Simulation summary

formula & space group & case & method & remark & result \\
\hline
aqueous half-reaction [AsO(OH)3] + 2 e⁻ ⇌ [AsO2(OH)]²⁻ + H2O & - & - & ωB97M-V/SMD//B3LYP-D4 with no outer waters and a literature proton hydration energy & this method missed its lab check; the method's mean absolute error on like measurements is 0.49 V & E° vs SHE -0.40 V \\
O interstitial in amorphous In-Ga-O (In:Ga = 2:1) & - & site with a peroxo group for q = 0, binding Ga (1.88 Å) and In (2.39 Å) through one O, Ga (1.90 Å) and In (2.23 Å) through the other & DD-PBE0 & a learned potential made the glass; not checked against measurements, and a related check on crystals missed; a single hole may be bound too weakly; one site in one model; a lower form of another sort isn't counted & charge-state transition level (0/-1) under the CBM 0.48 eV; charge-state transition level (-1/-2) under the CBM 1.71 eV; charge-state transition level (0/-1) referenced to the VBM 2.43 eV; charge-state transition level (-1/-2) referenced to the VBM 1.20 eV \\
α-cristobalite SiO2(101) with 4.9 single silanols per nm² & - & surface O atom (bonded to Si, and to Hf of the adsorbate; 0.3 Å below the adsorbate-free surface's top heavy atom) beside the adsorbed product of the step O-HfCl3* + O → O-HfOCl2* + Cl (earlier: HfCl4 binds at O-H and loses Cl as HCl), coverage 0.61 per nm² & PBEsol ΔSCF on r2SCAN+rVV10 geometries & its lab check passed, but had no case like this; the product may have lower forms & binding energy E$_b$ of the oxygen 1s level with respect to the vacuum level of the surface without adsorbates (calibrated to one measured line) 537.41 eV; O 1s CLS relative to the substrate component -0.53 eV \\
gas-phase reaction vtms → Si(CH2)(CH3)(CHCH2) + CH4 & - & vtms: vinyltrimethylsilane, SiC5H12 & RPBE//PBE0-D3(BJ) & not checked against measurements & enthalpy of reaction at 298 K 164.6 kJ/mol \\
the gas-phase silylation CuCl + Si2Cl6 → Cu(SiCl3) + SiCl4 & - & - & ωB97X-D3(BJ) & - & distance between the newly bonded Cu and Si atoms in the first product 2.23 angstrom; Mayer bond order of the new Cu-Si bond in the first product 1.04; Cu Hirshfeld charge (first product) 0.30 e; d(Si–Cl) of the new bond in the second product 2.02 angstrom; Mayer bond order of the new Si-Cl bond in the second product 1.25; Hirshfeld (stockholder) charge on the second product's Si atom 0.34 e \\
free-standing (0001)-cut membrane of corundum-structured Ga$_2$O$_3$ (R$\bar{3}$c) comprising 6 cationic layers & - & indexed with a = 5.0 Å, b = 5.0 Å, c = 13.4 Å, coverage of 2 H$_2$O per 22 Å² on each surface & r2SCAN+rVV10 & this method missed its lab check & surface energy γ (mean of both faces, relative to the crystal and free H2O at 0 K) -0.33 J/m2; binding energy per adsorbed H$_2$O relative to the pristine film (negative for favorable binding) -1.234 eV \\
binding of HO$_2$⁻ to [Cu(HO$_2$)(H$_2$O)$_4$]⁺ in water to form [Cu(HO$_2$)$_2$(H$_2$O)$_3$] and H$_2$O & - & ligand, in any protonation state: peroxide & r2SCAN-D4/SMD//B3LYP-D4 with no outer waters & the same calculation in ωB97M-V/SMD missed its lab check; the method's mean absolute error on like measurements is 8.8 log units & log stability constant (log₁₀ K) at 25 °C 13.7 \\
amorphous Ta$_2$O$_5$ surface bearing 4.7 OH groups per nm² & - & reaction O-H* + Hf(MeCp)2Me(OMe) → O-Hf(MeCp)2(OMe)* + CH4 (Hf(MeCp)2Me(OMe) = methoxo(methyl)bis(methylcyclopentadienyl)hafnium), lateral cell area 1.27 nm², under 10 Pa of gas & transition-state theory on optB88-vdW//r2SCAN+rVV10 & r2SCAN+rVV10 missed its lab check on sticking probabilities; one patch of a glass that a learned potential made; the adsorbed molecule has a nearly broken bond; the slab has a lower form & Arrhenius activation energy of the reaction from the adsorbed state at 250 °C 0.49 eV; base-10 logarithm of the unimolecular rate constant from the adsorbed state in s⁻¹ at 250 °C 7.8 \\
single gas-phase pair of neutral Cl and Rh atoms & - & lowest electronic state found, relative to the separated-atom limit & scalar-relativistic PBE0 & not checked against measurements & interaction energy at a separation of 2 Å -3.023 eV \\
4H-SiC & P63mc & Ir on Si's site, on the hexagonal site of Si, net spin 2 μB at charge -1 and 3 μB at charge -2 & HSE06 + one-dimensional multiphonon theory & such values missed their lab check badly, and real capture can be far faster & direct NMP electron capture cross section, 300 K, charge state -1 5.2e-17 cm²; direct NMP electron capture cross section, 150 K, charge state -1 1.5e-17 cm²; direct NMP electron capture cross section, 450 K, charge state -1 8.6e-17 cm²; nonradiative electron capture coefficient at 300 K, direct multiphonon emission, for a center initially in charge state -1 1e-09 cm³/s; activation energy of the electron capture cross-section near 300 K, charge state -1 0.04 eV \\
slab model of the monoclinic Hf$_{0.5}$Zr$_{0.5}$O$_2$ ($\bar{1}$11) surface (P21/c, free-standing, 5 cation layers) & - & alternating Hf/Zr planes, optimized in-plane lattice constants, areas from the as-cut cell, no adsorbates & r2SCAN+rVV10 & not checked against measurements & ⟨d$_M$–O⟩ for surface μ_2-O 1.97 angstrom; average Bader charge of surface O_2c -1.21 e; ⟨d$_M$–O⟩ for surface μ_3-O 2.13 angstrom; average Bader charge of surface O_3c -1.33 e; ⟨d$_M$–O⟩ for surface μ_4-O 2.18 angstrom; average Bader charge of surface O_4c -1.36 e \\
amorphous oxide with a metal composition of In:Ga:Zn = 3:1:2 & - & O atom (neighbours Zn at 1.99 Å (which has 5 O), In at 2.06 Å (5 O), In at 2.19 Å (6 O); 2.74 Å from the defect) at interstitial H (charge -1; as H on metal; nearest metals Ga at 1.6 Å, In at 2.2 Å, Zn at 3.2 Å, Zn at 3.3 Å and Zn at 3.3 Å) & r2SCAN ΔSCF & not checked against measurements; a learned potential made the glass; usually not the lowest form at this charge; without the cell's charged background, about 0.2 eV higher per unit of positive charge & O 1s XPS binding energy shift vs. the mean over O atoms in the defect-free film -0.78 eV \\
a-In-Ga-O (cation ratio In:Ga = 1:5) & - & Ga atom (bonded to 4 O; 3.18 Å from the defect) at interstitial H (charge -1; as H on metal; nearest metals Ga at 1.5 Å, Ga at 2.5 Å, In at 2.5 Å, Ga at 3.0 Å and Ga at 3.2 Å) & LAK on r2SCAN geometries & such values missed their lab check; a learned potential made the glass; usually not the lowest form at this charge; includes a lasting rearrangement of the glass; the sign means little, as η is near 1 & quadrupole interaction constant C_Q of the ⁷¹Ga nucleus 13.1 MHz \\
otherwise H-covered GaN(0001), with one In atom in the nearest like top site that isn't bonded to the site & - & reaction NH3(g) + CH3* → NH2* + CH4(g) (exchange with a surface group; the molecule's H atom bonds to the surface group's C atom, and the rest of the molecule stays on the surface) at a surface Ga atom, H on three top atoms in four, a neighbouring Ga bears H, 1.05 nm² cell & ωB97M-V//r2SCAN+rVV10 & not checked against measurements & ΔE$_{ads}$ before reaction (negative if bound) -1.96 eV; net reaction energy including product desorption, from separated reactants to separated products -0.73 eV; energy of reaction from isolated reactants to adsorbed products, before any product desorbs -0.67 eV \\
amorphous Si$_2$N$_2$O (1.7 NH$_2$/nm², 3.4 OH/nm², 3.4 NH/nm²) & - & reaction O-[C3H9Si]* + HfCl4 → O-HfCl3* + [C3H9Si]Cl at a full inhibitor layer of (dimethylamino)trimethylsilane (bound by SiMe3(NMe2) + H* → SiC3H9* + C2H7N; 2.5 per nm²), in-plane cell area 1.18 nm² & ωB97M-V//r2SCAN+rVV10 & not checked against measurements; its edge-sharing tetrahedra may be unusually reactive; one patch of a glass that a learned potential made; the slab has a lower form & TS energy relative to separated reactants 1.13 eV; activation energy from the adsorbed state 1.91 eV; reaction energy from the separated reactants to the adsorbed products 0.12 eV; net reaction energy with reactants and products at infinite separation 0.74 eV \\
amorphous InGaZnO$_4$ with a low mass density of 5.24 g cm⁻³ & - & Zn atom (bonded to 4 O; 3.73 Å from the defect) at an O vacancy (charge 0; the missing O was bonded to 2 In and 1 Ga; nearest metals In at 2.4 Å, In at 2.5 Å, Ga at 3.1 Å, Ga at 3.4 Å and In at 3.5 Å) & r²SCAN & not checked against measurements; a learned potential made the glass; with the core hole its sign may differ & initial-state Zn 1s binding energy relative to the average for zinc in the defect-free film 0.09 eV; Zn 1s binding energy shift without final-state effects, relative to the same atom in the absence of the defect 0.10 eV \\
a-Ga-Zn-O (cation ratio Ga:Zn = 5:1) & - & O atom (bonded to 3 Ga and 1 Zn at 1.86 to 2.08 Å), pristine, quenched model 2 & r2SCAN with semicore states & such values missed their lab check; a learned potential made the glass & ¹⁷O quadrupolar coupling constant C_Q -1.35 MHz \\
gaseous GaI3 & - & - & r2SCAN+rVV10 & - & energy change on forming the dimer from two monomers, per dimer -0.85 eV \\
W(CH$_3$NCH$_2$) on W(110) & - & - & rev-vdW-DF2 & - & nearest-neighbour distance from adsorbate W to surface W 2.45 angstrom; d(C_ads–W_surf), shortest 2.40 angstrom; d(H_ads–W_surf), shortest 2.15 angstrom; d(N_ads–W_surf), shortest 2.17 angstrom; length of the longest C-H bond within the adsorbed species 1.14 angstrom; length of the W–N bond in the adsorbed state 2.11 angstrom \\
solid Ir(C7H9O2)3 (C7H9O2 has SMILES CC(=O)C1=C([O-])CCC1) & - & hypothetical molecular crystal isostructural with its aluminum counterpart, space group P21/c, 4 formula units per primitive cell & r2SCAN+rVV10//rev-vdW-DF2 & the same calculation in rev-vdW-DF2 missed its lab check on differences between like compounds & sublimation energy excluding zero-point and thermal contributions 196.0 kJ/mol; estimated sublimation enthalpy ΔH$_{sub}$ at 298 K (static ΔE$_{sub}$ − 2RT) 191.0 kJ/mol \\
half-OH, half-H terminated Si(100)-(2×1) surface (one of each per dimer, every OH on the same side of the row) & - & etch step (*Si)2(*SiH)Si(OH) + H2O(g) → (*Si)2Si(OH)2 + *SiH2 (H2O breaking the Si-Si dimer bond), 1.18 nm² slab cell & ωB97M-V//r2SCAN+rVV10 with a CCSD(T) cluster correction & r2SCAN+rVV10 missed its lab check on barriers & activation barrier relative to the adsorbed state 1.62 eV; TS energy relative to separated reactants 1.02 eV; reverse reaction barrier 2.04 eV \\
Ga dangling bond (backed by three N) with added Cl near the interface of SiO2 on the polar faces of GaN & - & 0.7 Å deep in GaN, interface 1, Ga-face (0001) GaN/SiO$_2$ & r²SCAN & one site in one model; one charge is only metastable; a lower structure may be missing; the passivant also bonds to other atoms; the same calculation in HSE06 missed its lab check & +1/0 trap level above the GaN valence band edge -0.31 eV \\
pre-reactive complex for the oxidative addition reaction RuCl2(CO)2 + NH3 → RuH(NH2)Cl2(CO)2 in the gas phase & - & singlet state & PBE0-D3(BJ)//ωB97X-D3(BJ) & not checked against measurements & relative enthalpy ΔH at 298 K (isolated reactants taken as zero) -150.8 kJ/mol \\
an isolated pair of neutral Si and Os atoms & - & lowest electronic state found & scalar-relativistic r2SCAN & - & HOMO level at 2 Å separation -4.74 eV \\